Calculated properties

- cubic AgAl5Se8 (space group #216), -3% (001) biaxial strain: MACE-MPA-0+D3(BJ) (machine-learned potential) volume 21.1 Å^3/atom